DFT results

An O atom (bonded to 1 In and 2 Ga; 2.38 Å from the defect) at interstitial H (charge -1; as H on metal; nearest metals Zn at 1.7 Å, Ga at 1.7 Å, Ga at 3.1 Å, In at 3.4 Å and In at 3.4 Å) in amorphous InGaZnO4 was studied in DFT-r2SCAN (remark: such values missed their lab check; a learned potential made the glass; usually not the lowest form at this charge; includes a lasting rearrangement of the glass), where its C_Q(¹⁷O) equals 5.77 MHz and its η (EFG) equals 0.66.